Computed values

Q: What does r²SCAN+rVV10 give for AlGeTe [R-3m]?
A: The me* is 0.11 m_0.

Q: What does PBEsol, for the best-conducting or the mean polarisation give for NaPtB [P-6m2] (wavelength: 633, thickness: 10)?
A: The Epl of the lowest plasmon mode (best-conducting or average polarization) is 2.05 eV.

Q: What does r²SCAN+rVV10 give for ScThS3 [Cmcm]?
A: The volume is 21.2 Å³ per atom.

Task: estimate the r2SCAN result for cubic double perovskite Ba2ScTaO6.
Answer: B 163 GPa, G 103 GPa and E 255 GPa

Task: estimate the r2SCAN result for Li2Sr3Hf8N12 [R-3m] (wavelength: 633, thickness: 10).
Answer: a* 22, yellowness (b*) -10, chroma in the L*a*b* color space 24, α_sol (flat surface) 50 %, visible light transmittance of a film 10 nm thick 85 % and bandwidth of hyperbolic dispersion 0.00 eV

Task: estimate the r2SCAN result for Li2CaGeO4 [Pmn2_1].
Answer: maximum electromechanical coupling coefficient k_t² 8.8 %, d33,max 13.7 pC/N, maximum longitudinal piezoelectric constant e33 1.07 C m⁻², maximum e31,f 1.57 C m⁻², piezoelectric voltage coefficient g33 along the direction of its maximum 127.7 mV m/N and max. harvester FoM e31,f²/ε 27.2 GPa

Q: What does r2SCAN give for AgVTeO5 [P2_1/c] (remark: without LO-TO splitting)?
A: The maximum zone-center phonon frequency (no LO-TO splitting) is 925 cm⁻¹.

Q: What does r²SCAN+rVV10 give for NaUO3F [R3m]?
A: The calculated E_gap is 2.37 eV.